Computed values

Rb₁₃Ag₂P₅ (space group Cmcm) by r²SCAN+rVV10 → density ρ 3.36 g cm⁻³, energy above the lowest-energy combination of other phases 0 meV/atom, cohesive energy per atom 2.09 eV/atom
LaIrPO (space group P4/nmm) by r²SCAN → density ρ 9.05 g cm⁻³, energy above the lowest-energy combination of other phases -61 meV/atom, cohesive energy per atom 6.50 eV/atom, density of states at the Fermi level 0.26 per eV per atom
GeV2MoO10 (space group P21) by r²SCAN+U → density ρ 3.44 g cm⁻³, energy above the lowest-energy combination of other phases 20 meV/atom
Ni₃Ta₇O₂₀ (space group Cmm2) by r²SCAN → density ρ 8.56 g cm⁻³, energy above the lowest-energy combination of other phases 68 meV/atom, cohesive energy per atom 6.89 eV/atom, density of states at the Fermi level 0.20 per eV per atom
CsIr₄Ga₂Al₂ (space group P4/nmm) by r²SCAN+rVV10 → density ρ 11.24 g cm⁻³, cohesive energy per atom 5.55 eV/atom, density of states at the Fermi level 0.354 per eV per atom
In2GaN3 (space group Cc) by r²SCAN → density ρ 6.72 g cm⁻³, energy above the lowest-energy combination of other phases 36 meV/atom, cohesive energy per atom 3.92 eV/atom
Y₆Hf₁₂Ga₄N₉ (space group P1̄) by r²SCAN → density ρ 10.09 g cm⁻³, energy above the lowest-energy combination of other phases 24 meV/atom, cohesive energy per atom 6.37 eV/atom, density of states at the Fermi level 0.37 per eV per atom
Rb₂Zr₉Ru₁₂Al₅Sb₂ (space group P4̄m2) by r²SCAN → density ρ 7.38 g cm⁻³, energy above the lowest-energy combination of other phases 42 meV/atom, cohesive energy per atom 5.74 eV/atom, density of states at the Fermi level 0.67 per eV per atom